Calculated properties

gaseous AsH, name: arsenic monohydride
functional: G0W0@ωB97X-D3(BJ)//ωB97X-D3(BJ)
remark: not checked against measurements
BE of occupied level 1 (levels counted from the highest, degeneracies grouped): 9.6 eV
BE of occupied level 2 (levels counted from the highest, degeneracies grouped): 11.5 eV
BE of occupied level 3 (levels counted from the highest, degeneracies grouped): 12.3 eV
BE of occupied level 4 (levels counted from the highest, degeneracies grouped): 18.3 eV
BE of occupied level 5 (levels counted from the highest, degeneracies grouped): 19.7 eV

Ti<sub>2</sub>CN (I4<sub>1</sub>/amd), Pd<sub>i</sub> diffusion, alloy with ordered site occupancies
functional: r²SCAN
Bader charge of Pd in the lowest-energy configuration: -0.75 e
m_Pd, lowest-energy state: 0 Bohr magnetons
ground-state relaxation volume: 20.8 Å³
minimum Pd-C distance in the ground state: 2.07 Å
minimum Pd-Ti distance in the ground state: 2.35 Å

isolated Ta(ads) at step B (triangular microfacet) of Os(0001)
functional: RPBE
energy change on moving from the terrace to the foot of the step: -0.736 eV

[Hg(C<sub>2</sub>H<sub>4</sub>NO<sub>2</sub>)<sub>2</sub>(H<sub>2</sub>O)<sub>2</sub>] in water, distorted octahedral, singlet, ligand bound by 2 amine N and 2 carboxyl O; ligand, in any protonation state: glycinate
functional: ωB97M-V/SMD//B3LYP-D4 with no outer waters
HOMO energy: -9.654 eV
LUMO level (possibly a diffuse orbital): 0.469 eV
continuum solvation free energy ΔG<sub>solv</sub>: -295.6 kJ/mol
total dipole μ<sub>tot</sub>: 20.37 D

diamond(111), with one H on each top C atom, after adsorbing 9.1 O per nm², removal of one surface atom as C(g), 0.88 nm² slab cell
functional: r²SCAN+rVV10
remark: not checked against measurements; an upper bound
removal energy at the easiest site found, with any ligands taken from the surface: 12.18 eV

aqueous HF plus H<sub>3</sub>O⁺ etching step breaking the Si-O bond of Si(C<sub>2</sub>H<sub>5</sub>)(CH<sub>3</sub>)<sub>2</sub>-OSiH<sub>3</sub> (silylated oxide or low-k film cluster model), 3 more waters included explicitly, 1 mol dm⁻³ etchant with its components already associated, proceeds directly with no adduct
functional: r²SCAN-D4/SMD//B3LYP-D4
remark: this method missed its lab check; the change with temperature is unreliable
log10 of the per-bond transition state theory rate in s⁻¹ at 80 °C with 1 M preformed etchant complex: -1.4

bare (100) face of TiN, W atom (in Cl4W; bonded to 4 Cl, and to N and Ti of the surface) of reacted WCl6 (split into Cl4W (on N and Ti) and 2 × Cl (on Ti)), coverage 0.86 × 10¹⁴ cm⁻²
functional: r²SCAN ΔSCF on r²SCAN+rVV10 geometries
remark: its lab check passed, but had no case like this; its calibration, in a metal, may not carry over; other products may be lower; less sure for a transition metal in a compound
E<sub>B</sub>(W 4f7/2) (E<sub>F</sub> = 0, calibrated to one experimental line): 31.85 eV

monoclinic HfO2 (P21/c), Si on Hf's site next to W on Hf's site, charge 0, spin 1, about C1 symmetry, nucleus: Si with 4 O at 1.65 to 1.72 Å, part of the defect, 3.65 Å from the atom with the most spin
functional: HSE06
remark: the isotropic part lacks core polarization
isotropic hyperfine constant a(²⁹Si): -9.92 MHz
anisotropic HF interaction constant b for ²⁹Si (defined by A∥ = a + 2b): -0.57 MHz

Ta(CH3O)(NH2) adsorbed on N-terminated ε-TaN(10-11)
functional: r²SCAN+rVV10//rev-vdW-DF2
remark: the same calculation in rev-vdW-DF2 missed its lab check
formation energy referenced to solid Ta and gas-phase CH<sub>4</sub>, H<sub>2</sub>O, NH<sub>3</sub> and H<sub>2</sub>: -1.95 eV

a-Ta<sub>2</sub>O<sub>5</sub> surface with an areal OH density of 4.7 × 10¹⁴ cm⁻², reaction O-H* + O-Hf(C5H5)(NMe2)2* → (O)2Hf(C5H5)(NMe2)* + HNMe2 (later ligand exchange; following O-H* + HfCp(NMe2)3 → O-Hf(C5H5)(NMe2)2* + HNMe2; the grafted Hf is bonded to one O of the surface), A<sub>cell</sub> = 1.27 nm²
functional: r²SCAN+rVV10
remark: one patch of a glass that a learned potential made; the starting surface has a lower form
TS bond length of the new H-N bond: 1.30 Å
TS bond length of the new Hf-O bond: 3.39 Å
TS bond length of the scissile O-H bond: 1.19 Å
TS bond length of the scissile Hf-N bond: 2.17 Å
transition-state ν<sub>imag</sub> (lower bound): 658 cm-1

ScAl (Pm-3m), In substituting for Al
functional: r²SCAN
q<sub>Bader</sub>(In): -1.36 e
In site moment, m(In): 0 Bohr magnetons
relaxation volume ΔV<sub>rel</sub>: 6.8 Å³
minimum In-Sc distance: 2.96 Å
minimum In-Al distance: 3.37 Å

Si-O bond breaking by H2O in the water-solvated Si(OH)<sub>3</sub>-OSi(OH)<sub>3</sub> cluster model of SiO<sub>2</sub>, associative route in pure H₂O, 6 explicit waters in addition to the reactants
functional: LC-ωPBE-D3(BJ)/SMD//B3LYP-D4
remark: this method missed its lab check
G(reactant complex) − G(separated reactants) at 25 °C: -10.5 kJ/mol
ΔG(INT1, adduct) at 25 °C relative to separated reactants: 41.0 kJ/mol
ΔG(separated reactants → adduct Int2) at 25 °C: 64.6 kJ/mol
Gibbs free energy change for forming the third intermediate (adduct) from the isolated reactants at 25 °C: 61.0 kJ/mol
G(product complex) − G(separated reactants) at 25 °C: 12.4 kJ/mol

HfSiO<sub>4</sub> (I4<sub>1</sub>/amd), Al substituting for Si complexed with a Si-on-Hf antisite, charge 0, spin 1/2, about C1 symmetry, nucleus: Hf with 8 O at 2.10 to 2.43 Å, 3.54 Å from the atom with the most spin
functional: r²SCAN on HSE06 geometries
remark: a lower, rearranged state exists
Voronoi spin population of the atom: -0.003 electrons

Si on C's site near the interface of nitrided SiO2 on the polar faces of 4H-SiC, 3.1 Å into the 4H-SiC from interface 2, the C face, (000-1), of 4H-SiC against nitrided SiO2, at a site bonded to 4 Si
functional: HSE06
remark: one site in one model
total spin magnetisation in charge state +3: 1 Bohr magnetons
minimum bond length at the Si atom (Si–C bond), charge state +3: 1.814 Å
IAO charge of the Si atom, charge state +3: 0.74 e
Hirshfeld spin population of the most spin-polarized atom, Si, charge state +3: 0.17 Bohr magnetons

CHCCHCCHO(a) → CHCCHCCO(a) + H(a) on the Rh(100) facet
functional: optB88-vdW//rev-vdW-DF2
remark: the same calculation in rev-vdW-DF2 missed its lab check
E<sub>TS</sub> − E<sub>IS</sub>, with the adsorbed reactant as initial state: 0.89 eV

a 4-atom In cluster on bare C54-TiSi2(001), lowest flat-lying form
functional: r²SCAN+rVV10
remark: the thin slab distorts; the surface is metastable, as it has a lower form
shortest In-In distance in the cluster: 2.94 Å
closest contact with a surface Si atom: 2.66 Å
net atomic charge summed over the cluster, Bader method: 0.05 e
m<sub>s</sub> of the cluster (Hirshfeld, net): 0.0 Bohr magnetons
adhesion energy from a single-point free-cluster reference at the supported geometry (positive if bound): 7.15 eV